Computed values

Al(dmap)I adsorbed on Al/Cu-terminated η2-CuAl(001) (axes b < c < a), dmap: 1-dimethylamino-2-propoxide
functional: rev-vdW-DF2
adsorbate Al–N bond length: 2.09 Å
max. C-N bond length (adsorbate): 1.49 Å
adsorbate Al–I bond length: 2.67 Å